Computed values

Crystal	Symmetry	Case	Method	Remark	Result
surface reaction Al(CH₃)₂(ads) + RuCl₄(ads) → Al(CH₃)₂Cl(ads) + RuCl₃(ads) on Al/Ru-terminated RuAl(110)	-	-	harmonic transition-state theory on rev-vdW-DF2	this method missed its lab check on barriers	log10 of the forward reaction rate per site in s⁻¹ at unit coverages and 200 °C 6.6; log10 of the forward reaction rate per site in s⁻¹ at unit coverages and 300 °C 7.7; log10 of the forward reaction rate per site in s⁻¹ at unit coverages and 400 °C 8.4; log₁₀(k_−1/s⁻¹), reverse step, per site with θ = 1 for each reacting adsorbate, T = 300 °C 10.7
HfZrO$_{4}$ (HZO)	Pc	La–vacancy defect pair (La$_{Zr}$–Vac$_{O}$), ordered phase of the alloy, minimum-energy defect configuration at each q	DFT-r2SCAN	not checked against measurements	E(-/0) - E$_{VBM}$ 3.80 eV; pressure dependence of the (0/-1) level above E$_{V}$, d(E$_{T}$ − E$_{V}$)/dP 7 meV/GPa; pressure derivative of the (0/-1) level depth below the conduction-band minimum 6 meV/GPa